Computed values

formula; symmetry; system; theory; distance from the Sr atom to its nearest neighbour, Si (charge 0) [Å]; displacement of the Sr atom from the lattice site (charge 0) [Å]; distance from the Sr atom to its nearest neighbour, Si (charge -1) [Å]; displacement of the Sr atom from the lattice site (charge -1) [Å]; distance from the Sr atom to its nearest neighbour, Si (charge -2) [Å]; displacement of the Sr atom from the lattice site (charge -2) [Å]
ordered Ge0.25Si0.75; P-4m2, no. 115; Sr atom occupying a Ge lattice site (SrGe), an ordered alloy; DFT (r2SCAN); 2.97; 1.11; 3.04; 1.10; 3.04; 1.12